Q: What does PBEsol on HSE06 geometries give for iron substituting for gallium in indium gallium zinc oxide (P2/m, #10) (Ga and Zn ordered in rows, charge +1, spin 2, about Cs symmetry, nucleus: Ga with 4 O at 1.87 to 1.91 Å, 3.1 Å from the atom with the most spin) (remark: the isotropic part lacks core polarization)?
A: The isotropic hf interaction constant a of ⁶⁹Ga is 9.06 MHz and the dipolar hyperfine coupling T(⁶⁹Ga) (A∥ = A$_{iso}$ + 2T) is 1.02 MHz.

Q: What does DFT-HSE06 give for a vacancy of Ga in zinc-blende GaAs (F-43m) (charge -2, spin 1/2, about C3v symmetry, nucleus: Ga with 4 As at 2.45 to 2.46 Å, 6.21 Å from the atom with the most spin, mean of 3 alike) (remark: sensitive to the k-mesh; the isotropic part lacks core polarization)?
A: The isotropic hf interaction constant a of ⁶⁹Ga is 4.28 MHz and the dipolar hyperfine coupling T(⁶⁹Ga) (A∥ = A$_{iso}$ + 2T) is 2.80 MHz.

Task: estimate the r2SCAN on HSE06 geometries result for silicon substituting for gallium next to a gallium-site vacancy in α-gallium mononitride (charge -1, spin 1/2, about C1 symmetry, nucleus: Ga with 4 N at 1.92 to 1.95 Å, 1.93 Å from the atom with the most spin) (remark: the isotropic part lacks core polarization; in a test radical the isotropic part was over 25% off the all-electron value).
Answer: isotropic hf interaction constant a of ⁶⁹Ga -97.4 MHz and dipolar hyperfine coupling T(⁶⁹Ga) (A∥ = A$_{iso}$ + 2T) 3.15 MHz

Task: estimate the DD-PBE0 on HSE06 geometries result for a gallium-site vacancy in monoclinic gallium sesquioxide (charge +1, spin 1, on the Ga site with 4 O at a mean 1.84 Å, about C1 symmetry, nucleus: Ga with 6 O at 1.91 to 2.08 Å, 1.99 Å from the atom with the most spin) (remark: a lower, rearranged state exists; the state is in doubt; the isotropic part lacks core polarization).
Answer: isotropic hf interaction constant a of ⁶⁹Ga -39.0 MHz and dipolar hyperfine coupling T(⁶⁹Ga) (A∥ = A$_{iso}$ + 2T) -0.41 MHz